According to a learned potential, a-SiO₁.₀₆₃N₀.₆₂₄ has a density (d) of 2.613 g/cm³, a total atom concentration of 78.56 atoms/nm³ and a mean cation co-ordination number of 4.002. At the r²SCAN+rVV10 level, amorphous 75Ta₂O₅–15Nb₂O₅–10Al₂O₃ (mol%) (remark: a learned potential made the glass) shows a mass per unit volume of 6.739 g/cm³, a Young's modulus (Y) of 89.6 GPa, a mean number of nearest neighbours around a cation of 5.50, an average bond distance of 1.949 Å and a formation energy of -3.01 eV per atom. At the r²SCAN+rVV10 level, amorphous 72.6HfO₂–24.2Lu₂O₃–3.2Al₂O₃ (mol%) (remark: a learned potential made the glass) shows a mass per unit volume of 9.069 g/cm³, a Young's modulus (Y) of 130 GPa, a mean number of nearest neighbours around a cation of 6.05, an average bond distance of 2.136 Å and a formation energy of -3.72 eV per atom. At the r²SCAN+rVV10 level, amorphous 84HfO₂-16TiO₂ (mol%) (remark: a learned potential made the glass) shows a mass per unit volume of 8.732 g/cm³, a Young's modulus (Y) of 152 GPa, a mean number of nearest neighbours around a cation of 6.35, an average bond distance of 2.082 Å and a formation energy of -3.67 eV per atom. According to r²SCAN+rVV10, amorphous 50HfO₂–50MgO (mol%) (remark: a learned potential made the glass) has a mass per unit volume of 6.984 g/cm³, a Young's modulus (Y) of 134 GPa, a mean number of nearest neighbours around a cation of 5.54, an average bond distance of 2.067 Å and a formation energy of -3.39 eV per atom. According to r²SCAN+rVV10, amorphous 78HfO₂–22Ta₂O₅ (mol%) (remark: a learned potential made the glass) has a mass per unit volume of 9.081 g/cm³, a Young's modulus (Y) of 135 GPa, a mean number of nearest neighbours around a cation of 6.31, an average bond distance of 2.068 Å and a formation energy of -3.46 eV per atom. At the DFT-r2SCAN level, Fe₇₆P₁₈Si₆ metallic glass (remark: a learned potential made the glass) shows a mass per unit volume of 6.975 g/cm³, an average atomic coordination of 12.0, an average bond distance of 2.551 Å and a formation energy of -0.128 eV per atom. At the r²SCAN+rVV10 level, amorphous C85Si15 at 2.625 g/cm³ (remark: a learned potential made the glass) shows a Young's modulus (Y) of 310 GPa, an average atomic coordination of 3.46, an average bond distance of 1.623 Å, a formation energy of 0.561 eV per atom and a pressure (−Tr(σ)/3) of 1.3 GPa. At the r²SCAN+rVV10 level, a-Sb₃₀Se₄₁S₂₉ (remark: a learned potential made the glass) shows a mass per unit volume of 4.515 g/cm³, a Young's modulus (Y) of 19.0 GPa, an average bond distance of 2.524 Å and a formation energy of -0.114 eV per atom. At the r²SCAN+rVV10 level, amorphous 54.6GeO₂–22.7TiO₂–3.1Al₂O₃–19.6TeO₂ (mol%) (remark: a learned potential made the glass) shows a mass per unit volume of 4.265 g/cm³, a Young's modulus (Y) of 65.8 GPa, a mean number of nearest neighbours around a cation of 4.38, an average bond distance of 1.824 Å and a formation energy of -2.01 eV per atom. According to DFT-r2SCAN, Fe₅₃Co₃₃Y₁₄ metallic glass (remark: a learned potential made the glass) has a mass per unit volume of 7.196 g/cm³, an average atomic coordination of 12.2, an average bond distance of 2.696 Å and a formation energy of 0.0485 eV per atom. At the r²SCAN+rVV10 level, amorphous 40.2ZnO–14.9In₂O₃–29.9SiO₂–14.9HfO₂ (mol%) (remark: a learned potential made the glass) shows a mass per unit volume of 5.706 g/cm³, a Young's modulus (Y) of 98.1 GPa, a mean number of nearest neighbours around a cation of 4.85, an average bond distance of 1.985 Å and a formation energy of -2.38 eV per atom. According to DFT-r2SCAN, amorphous 25Al₂O₃–45HfO₂–30SiO₂ (mol%) (remark: a learned potential made the glass) has a zero-frequency dielectric constant of 10.4. At the r²SCAN+rVV10 level, a-Si₆₄N₃₆ (2.818 g/cm3) (remark: a learned potential made the glass) shows a Young's modulus (Y) of 187 GPa, an average atomic coordination of 3.68, an average bond distance of 1.991 Å, a formation energy of -0.525 eV per atom and a pressure (−Tr(σ)/3) of 2.2 GPa. According to DFT-r2SCAN, a-Si₀.₈₇Al₀.₁₃O₀.₁₇₅N₁.₁₇₃ (remark: a learned potential made the glass) has a zero-frequency dielectric constant of 8.55. According to a learned potential, amorphous 33.3Al₂O₃–34.7MgO–32SiO₂ (mol%) has a density (d) of 2.730 g/cm³, a total atom concentration of 81.24 atoms/nm³ and a mean cation co-ordination number of 4.353.